Simulation summary

r2SCAN run on monoclinic AuSn4Sb in C2/c, monoclinic, (110) face, 11.4 Å slab finished: theoretical energy gap = 0.0 eV